MnFe2F8 (I-42m) by r2SCAN+U => electrons per atom (filled shells, Mn 3d) 5.1, band centre from the valence band top (filled shells, Mn 3d) -1.19 eV, electrons per atom (filled shells, Fe 3d) 5.5, band centre from the valence band top (filled shells, Fe 3d) -6.31 eV, electrons per atom (filled shells, F 2p) 5.7, band centre from the valence band top (filled shells, F 2p) -3.60 eV
ZrIrP (Pnma) by r²SCAN => electrons per atom (filled shells, Zr 4d) 3.2, band centre from the Fermi level (filled shells, Zr 4d) -3.24 eV, electrons per atom (filled shells, Ir 5d) 7.9, band centre from the Fermi level (filled shells, Ir 5d) -3.72 eV, electrons per atom (filled shells, P 3p) 3.6, band centre from the Fermi level (filled shells, P 3p) -5.59 eV